Simulation summary

## baddeleyite-type hafnia, Ca(Hf)–H(i)
HSE06 results
remark: the host may rearrange around Ca_Hf–H_i(+2)
defect magnetic moment μ in the q = +2 state: 1 Bohr magnetons

## 4H-silicon carbide, O(i)
HSE06 results
defect magnetic moment μ in the q = +1 state: 1 Bohr magnetons
defect magnetic moment μ in the q = 0 state: 0 Bohr magnetons
defect magnetic moment μ in the q = -2 state: 0 Bohr magnetons